compound & symmetry & system & theory & remark & segregation energy per Ir atom from the bulk to the relaxed fracture surface (negative for an embrittler) [eV] & change in relaxed work of separation ΔW$_{sep}$/W$_{sep}$,0 relative to the pure crystal [%] \\
\hline
copper & Fm-3m & cleavage through a sheet of Ir on Cu sites in the (100) plane, Ir areal density 3.92 nm⁻², i.e. 1 per 4 in-plane primitive cells, uncharged cell, interlayer spacing 1.79 Å at the cut & RPBE on rescaled r2SCAN geometries & the same calculation in r2SCAN missed its lab check & 0.65 & 15.5 \\